{"compound": "3C-SiC:Zn (F-43m, 1.56% of C sites, [Zn] = 7.6×10²⁰ cm⁻³)", "system": "periodic neutral impurities, r2SCAN lattice of the undoped host, spin-orbit coupling neglected", "method": "LAK on r²SCAN geometries", "remark": "not checked against measurements", "doping-induced shift of the lowest level of the split conduction band edge (minority spin) [eV]": -0.047, "spectral weight (SW) of the lowest-energy minority-spin level arising from CBM splitting [%]": 32, "minority-spin CB edge shift (doped − undoped), second-lowest split level [eV]": 0.078, "host CBM character of the second-lowest CBM-derived minority-spin level [%]": 65}
{"compound": "GaSb:C (F-43m, N_C = 2.7×10²⁰ cm⁻³, 1.56% of Ga sites)", "system": "neutral dopants in a periodic supercell, lattice constants fixed at the undoped r2SCAN+rVV10 values, without SOC", "method": "TASK on r²SCAN geometries", "remark": "not checked against measurements; the conduction band edge is ill-defined", "shift of the lowest split CBM level upon doping [eV]": -0.851, "spectral weight of the lowest level of the split conduction band edge [%]": 20, "conduction band edge shift ΔE_c on doping (second-lowest split level) [eV]": 0.079, "spectral weight of the second-lowest level of the split conduction band edge [%]": 70}
{"compound": "3C-SiC crystal (F-43m) with 1.5×10²¹ cadmium atoms per cubic centimeter incorporated on 3.12% of its carbon sites", "system": "periodic neutral impurities, r2SCAN lattice of the undoped host, spin-orbit coupling neglected", "method": "HSE06 on r²SCAN geometries", "remark": "not checked against measurements", "doping-induced shift of the lowest level of the split conduction band edge (minority spin) [eV]": -0.182, "spectral weight (SW) of the lowest-energy minority-spin level arising from CBM splitting [%]": 27, "minority-spin CB edge shift (doped − undoped), second-lowest split level [eV]": 0.244, "host CBM character of the second-lowest CBM-derived minority-spin level [%]": 63}
{"compound": "AlAs (F-43m) with C on 6.25% of the As sites (1.4×10²¹ cm⁻³)", "system": "periodic array of neutral dopants, at the undoped r2SCAN lattice, no spin-orbit coupling", "method": "LAK on r²SCAN geometries", "remark": "not checked against measurements", "shift of the lowest split CBM level upon doping [eV]": 0.011, "spectral weight of the lowest level of the split conduction band edge [%]": 66, "conduction band edge shift ΔE_c on doping (second-lowest split level) [eV]": 0.145, "spectral weight of the second-lowest level of the split conduction band edge [%]": 27}